Calculated properties

| formula | symmetry | system | measured | method | remark | result |
|---|---|---|---|---|---|---|
| Zn4Mg2S3Te3 (010) | Cm, monoclinic | 12.4 Å film | - | PET-OMat-S+D3(BJ) (machine-learned potential) | - | surface energy σ 0.3 J m-2 |
| Hg2MgSTe2 | P3m1, trigonal | vanadium on the magnesium site, 1 in 4 | - | DFT (r2SCAN) | - | unit cell dimension a 4.484 Å; lattice parameter c 10.82 Å; average distance from the dopant atom to the nearest neighboring atom 2.300 Å; volumetric strain based on volume per atom -0.189 % |
| VB2 | Cmmm | - | - | DFT (LDA) | - | average DOS within approximately ±0.4 eV of the Fermi level 0.386 states/eV per atom |
| WHfO4 | P2_1, monoclinic | - | - | PET-MAD-S 1.6 (machine-learned potential) | - | lowest zone-centre optic mode frequency (negative when imaginary) 114.4 cm-1 |
| TiHfSi4 (110) | F222, orthorhombic | 8.5 Å film | - | DFT (PBEsol) | - | average DOS within approximately ±0.2 eV of the Fermi level 0.596 states/eV per atom |
| YIr2Si2 | I4/mmm | neutral Si-on-Ir antisite, 25-atom cell, from the pure elements | - | DFT (r2SCAN) | - | E_form 2.8 eV |
| BiAlV (0001) | P3_112, trigonal | 4.8 Å film | - | vdW-DF-cx | - | electron work function 3.8 eV |
| ZnBe5Hg3Cd3S12 | P31m, trigonal | - | - | DFT (LDA) | doubtful: it includes the strain energy of another functional's geometry | ΔH_mix relative to CdHgZn2S4 (P3m1) and CdHgBe2S4 (P3m1) -1.461 meV/atom |
| NiPt2Co (110) | Pmmm, orthorhombic | 8.7 Å film | - | DFT (PBE) | - | mean nearest-neighbour distance 2.589 Å; film thickness t from the outermost nuclear positions 6.540 Å; minimum interatomic distance 2.535 Å |
| ZrTiGe2Si2 | C2 | - | - | optB86b-vdW | doubtful: it includes the strain energy of another functional's geometry | formation energy -0.5 eV atom⁻¹ |
| NbTa | R-3m, rhombohedral | - | - | rSCAN | - | average DOS within approximately ±0.4 eV of the Fermi level 1.266 states/eV per atom |
| PtAs2 | Pa-3 | - | Debye temperature = 325 K (approximate) | DFT (PBEsol) | - | longitudinal wave velocity of the polycrystalline aggregate 5.091 km s⁻¹; transverse wave speed cT in a polycrystalline solid 2.927 km s⁻¹; Debye temperature derived from elastic moduli 370.4 K |